Simulation summary

Within HSE06 on r²SCAN geometries, Ti-substituted α-Ga2O3 (R-3c) ([Ti] = 1.3×10²¹ cm⁻³, 3.12% of Ga sites) (neutral dopants repeated periodically, r2SCAN lattice constants of the undoped host, site symmetry 1, SOC neglected) (remark: not checked against measurements; another form is close in energy, and other methods may prefer it) is found to have a percentage contribution of titanium to the conduction band minimum (CBM) of 0.3 % and a difference in conduction band edge energy between spin channels (minority minus majority) of 0.005 eV.